Simulation summary

## SbI3Br2Cl6 [P-1]
r2SCAN+D4 results
E_form: -0.52 eV per atom

## hexagonal ErAs [P6₃/mmc, No. 194]
r²SCAN results
E_form: -1.73 eV per atom
measured: ErAs (NaCl structure, Fm-3m): formation enthalpy = -75.6 kcal/mol

## cubic MnThF₆ [Fm3̄m, No. 225]
r2SCAN+U results
E_form: -3.80 eV per atom

## hexagonal CsPrS₂ [P6₃/mmc, No. 194]
GGA-PBE results
E_form: -1.81 eV per atom